Calculated properties

## titanium disilicide (TiSi$_2$) (space group Cmcm, No. 63), vacancy-mediated migration of Co, replacing silicon, paired with a silicon vacancy, with a < c < b
PBEsol on r2SCAN geometries results
remark: the same calculation in r2SCAN missed its lab check
diffusion activation energy at constant vacancy concentration: 1.44 eV

## dinickel silicide (Ni$_2$Si) (space group Pnma, No. 62), vacancy-mediated migration of Na, at a Ni lattice site with a paired Ni vacancy, cell axes ordered b < a < c
DFT-r2SCAN results
remark: this method missed its lab check
diffusion activation energy at constant vacancy concentration: 1.22 eV